Q: What does HISS give for an O vacancy near the interface of Hf$_{0.5}$Zr$_{0.5}$O$_2$/SiO$_2$ on the (001) surface of Si (0.4 Å into the amorphous SiO2 from interface 3, the second interface of SiO2 with Hf0.5Zr0.5O2, at a site bonded to 1 Hf + 1 Si + 1 Zr) (remark: one site in one model; not converged with the cell's size; the same calculation in HSE06 missed its lab check)?
A: The effective electron correlation energy, U_eff, of the defect in charge state +1 is -2.19 eV.

Task: estimate the r²SCAN result for an O vacancy near the interface of amorphous Al2O3 on amorphous SiO2 (1.7 Å into the amorphous SiO2 from interface 1, at a site bonded to 2 Si) (remark: one site in one model; not converged with the cell's size; the same calculation in HSE06 missed its lab check).
Answer: effective electron correlation energy, U_eff, of the defect in charge state +1 -0.59 eV

Task: estimate the TASK result for a Si vacancy near the interface of HfO2/SiO2 on Si0.75Ge0.25(001) strained to Si (7.3 Å into the Si0.75Ge0.25 from interface 1, the upper (001) face of Si0.75Ge0.25 against SiO2, at a site bonded to 2 Ge + 2 Si) (remark: one site in one model; a nearby site is lower; a lower state of another sort isn't counted; not converged with the cell's size; the same calculation in HSE06 missed its lab check).
Answer: effective electron correlation energy, U_eff, of the defect in charge state +1 0.40 eV and effective electron correlation energy, U_eff, of the defect in charge state 0 0.49 eV

Task: estimate the DD-PBE0 result for an interstitial O2 molecule in amorphous Ga-Zn oxide (Ga:Zn = 1:2) (at a site beside a void where it rests at charge 0 as a triplet O2 molecule, with O bonded to no metal, and O bonded to no metal) (remark: a learned potential made the glass; not checked against measurements, and a related check on crystals missed; one site in one model).
Answer: effective electron correlation energy (U) -0.12 eV

Q: What does r²SCAN give for a single N-for-O substitution in an amorphous oxide with cation composition In:Ga:Zn = 1:1:2 (O site, d(O–Zn) = 1.97, 2.07 Å and d(O–In) = 2.13, 2.29 Å in the pristine structure) (remark: a learned potential made the glass; not checked against measurements, and a related check on crystals missed; a single hole may be bound too weakly; one site in one model)?
A: The effective electron correlation energy (U) is 0.63 eV.

Q: What does HSE06 give for the N dopant at the O site of amorphous In-Zn-O with cation ratio In:Zn = 5:1 (on a threefold-coordinated O site with In neighbors at 2.09, 2.10 and 2.16 Å in the pristine host) (remark: a learned potential made the glass; not checked against measurements, and a related check on crystals missed; a single hole may be bound too weakly; one site in one model; may include the glass's own relaxation)?
A: The effective electron correlation energy (U) is -1.05 eV.

Q: What does r²SCAN give for an O vacancy near the interface of HfO2/SiO2 on Si(001) (0.1 Å into the amorphous HfO2 from interface 2, the first interface of SiO2 with HfO2, at a site bonded to 2 Hf + 1 Si) (remark: one site in one model; a nearby site is lower; a lower state of another sort isn't counted; the defect moves or rebonds away from this site; not converged with the cell's size; the same calculation in HSE06 missed its lab check)?
A: The effective electron correlation energy, U_eff, of the defect in charge state 0 is 1.73 eV.

Q: What does HISS give for the C interstitial near the SiO$_2$/4H-SiC(1$\bar{1}$00) interface (amorphous SiO$_2$ side of interface 1, depth 5.7 Å, bound to 1 O and 1 Si in the +2 charge state, 1 O and 2 Si in the -2 state) (remark: one site in one model; includes a wider rearrangement of the stack; the defect moves or rebonds away from this site; the same calculation in HSE06 missed its lab check)?
A: The effective electron correlation energy, U_eff, of the defect in charge state -1 is 1.00 eV.

Task: estimate the HSE06 (relaxed in HSE06) result for a peroxide center from intrinsic hole trapping (q = +2) in amorphous indium-gallium-zinc oxide with a metal atom ratio of 2:1:1 (averaged over VBM sites) (remark: a learned potential made the glass; not checked against measurements, and a related check on crystals missed).
Answer: effective electron correlation energy (U) -0.66 eV

Q: What does r²SCAN give for an O vacancy near the interface of SiO2 on the polar faces of GaN (1.2 Å into the amorphous SiO2 from interface 1, the Ga face, (0001), of GaN against SiO2, at a site bonded to 1 Ga + 1 Si) (remark: one site in one model; the same calculation in HSE06 missed its lab check)?
A: The effective electron correlation energy, U_eff, of the defect in charge state +1 is -0.52 eV.

Q: What does HSE06+D3(BJ) give for V_S near the a-SiO$_2$/1L-MoS$_2$ interface (1.5 Å inside the 1L-MoS$_2$ from interface 2, site with 3 bonds to Mo) (remark: one site in one model; a nearby site is lower; the defect moves or rebonds away from this site; not converged with the cell's size; a broken-symmetry spin state; this method missed its lab check)?
A: The effective electron correlation energy, U_eff, of the defect in charge state 0 is 1.10 eV and the effective electron correlation energy, U_eff, of the defect in charge state -1 is 0.98 eV.

Q: What does DD-PBE0 give for a peroxo defect of charge +2 arising from hole self-trapping in noncrystalline In-Zn oxide (In:Zn molar ratio 2:1) (within a few Å of an O site at the valence band maximum, originally coordinated to four Zn atoms at 1.89, 1.90, 1.94 and 2.02 Å) (remark: a learned potential made the glass; not checked against measurements, and a related check on crystals missed; a single hole may be bound too weakly; one site in one model; includes a lasting rearrangement of the glass; a lower form of another sort isn't counted)?
A: The effective electron correlation energy (U) is -1.16 eV.

Task: estimate the HSE06 result for a threefold-coordinated Ga atom with one dangling bond and three N neighbours, near the interface between Si$_3$N$_4$ and the polar faces of GaN (0.6 Å deep in GaN, interface 1, Ga-face (0001) GaN/Si$_3$N$_4$) (remark: one site in one model; this method failed its lab check on Si and SiC).
Answer: effective electron correlation energy, U_eff, of the defect in charge state 0 0.55 eV

Q: What does TASK give for a Si vacancy (V_Si) near the interface of a coherent Si$_{0.75}$Ge$_{0.25}$ film on Si(001) (depth in Si$_{0.75}$Ge$_{0.25}$ = 7.6 Å relative to interface 1, first-shell neighbours 1×Ge, 3×Si) (remark: one site in one model; the same calculation in HSE06 missed its lab check)?
A: The effective electron correlation energy, U_eff, of the defect in charge state +1 is 0.00 eV, the effective electron correlation energy, U_eff, of the defect in charge state 0 is 0.71 eV and the effective electron correlation energy, U_eff, of the defect in charge state -1 is 0.15 eV.

Task: estimate the TASK result for a Ge dangling bond back-bonded to three Ge atoms near the GeO$_2$/Ge(111) interface (Ge side of interface 1, d = 1.0 Å) (remark: one site in one model; the same calculation in HSE06 failed its lab check on Si and SiC).
Answer: effective electron correlation energy, U_eff, of the defect in charge state 0 0.53 eV

Q: What does TASK give for V_O near the a-Al$_2$O$_3$/a-InGaZnO$_4$ interface (1.4 Å deep in the a-Al$_2$O$_3$ layer measured from interface 2, bonded to 3 Al) (remark: one site in one model; a nearby site is lower; a lower state of another sort isn't counted; not converged with the cell's size; a lower structure may be missing; the same calculation in HSE06 missed its lab check)?
A: The effective electron correlation energy, U_eff, of the defect in charge state +1 is -2.13 eV.

Task: estimate the HSE06 result for interstitial oxygen in amorphous indium gallium oxide (In:Ga = 2:1) (site relaxing to a peroxide at q = 0, first O: d(O–In) = 2.26, 2.35 Å, second O: d(O–Ga) = 1.93 Å, d(O–In) = 2.21, 2.40 Å) (remark: a learned potential made the glass; not checked against measurements, and a related check on crystals missed; a single hole may be bound too weakly; one site in one model; includes a lasting rearrangement of the glass).
Answer: effective electron correlation energy (U) -0.28 eV

Q: What does HISS give for a Si vacancy (V_Si) near the interface of a coherent Si$_{0.5}$Ge$_{0.5}$ film on Si(001) (depth in Si$_{0.5}$Ge$_{0.5}$ = 7.7 Å relative to interface 1, first-shell neighbours 2×Ge, 2×Si) (remark: one site in one model; the same calculation in HSE06 missed its lab check)?
A: The effective electron correlation energy, U_eff, of the defect in charge state -1 is 0.42 eV.

Q: What does HISS give for a peroxide center from intrinsic hole trapping (q = +2) in amorphous indium-gallium-zinc oxide with a metal atom ratio of 1:4:1 (on atoms within a few angstroms of one oxygen site at the valence band top, originally bonded to gallium at 1.80 Å, indium at 2.07 Å and zinc at 2.09 Å) (remark: a learned potential made the glass; not checked against measurements, and a related check on crystals missed; a single hole may be bound too weakly; one site in one model; includes a lasting rearrangement of the glass)?
A: The effective electron correlation energy (U) is -1.87 eV.

Q: What does r²SCAN give for oxygen interstitial defect in amorphous In-Ga-Zn oxide of metal composition In:Ga:Zn = 1:3:6 (at a site where it rests at charge 0 as a peroxide ion, with O bonded to Zn at 1.97 Å, In at 2.19 Å, and O bonded to Ga at 1.86 Å, Zn at 2.13 Å, Zn at 2.23 Å) (remark: a learned potential made the glass; not checked against measurements, and a related check on crystals missed; a single hole may be bound too weakly; one site in one model; a lower form of another sort isn't counted)?
A: The effective electron correlation energy (U) is -0.48 eV.

Task: estimate the HISS result for the N_O defect in amorphous Ga$_2$O$_3$ (on a threefold-coordinated O site with Ga neighbors at 1.82, 1.84 and 1.89 Å in the pristine host) (remark: a learned potential made the glass; not checked against measurements, and a related check on crystals missed; a single hole may be bound too weakly; one site in one model).
Answer: effective electron correlation energy (U) -0.16 eV

Q: What does HSE06 give for a molecule of O$_2$ occupying an interstice of a low-density amorphous InGaZnO$_4$ network (mass density 4.75 g/cm³) (void-adjacent site where it sits as triplet O$_2$ in charge state 0, one O not bonded to any metal, the other bonded to Zn at 2.45 Å) (remark: a learned potential made the glass; not checked against measurements, and a related check on crystals missed; one site in one model; includes a lasting rearrangement of the glass)?
A: The effective electron correlation energy (U) is 0.61 eV.

Q: What does TASK give for interstitial H near the interface of amorphous HfO2 on amorphous Al2O3 (1.4 Å into the amorphous Al2O3 from interface 2, bonded to 1 O at charge +1, bonded to 2 Hf at charge -1) (remark: one site in one model; the H stays a proton, with its electrons on the stack's own atoms; not converged with the cell's size; its depth differs with its charge; the same calculation in HSE06 missed its lab check)?
A: The effective electron correlation energy, U_eff, of the defect in charge state 0 is -3.17 eV.

Q: What does r²SCAN give for interstitial O$_2$ in an amorphous In–Ga–Zn oxide with atomic ratio In:Ga:Zn = 3:1:1 (void-adjacent site whose q = 0 configuration is triplet O$_2$ with neither O metal-bound) (remark: a learned potential made the glass; not checked against measurements, and a related check on crystals missed; one site in one model)?
A: The effective electron correlation energy (U) is 0.43 eV.